First-principles data

La6Mg23Se (Fm-3m) / DFT (r2SCAN) / mean atomic volume: 26.1 Å³ per atom
Sc3NiRh (P21/m) / DFT (r2SCAN) / modulus of rigidity (G): 17.4 GPa / E: 49.2 GPa / ν: 0.41 / density: 5.31 g/cm3 / bulk modulus (K): 88.5 GPa / elastic anisotropy (universal index): 6.1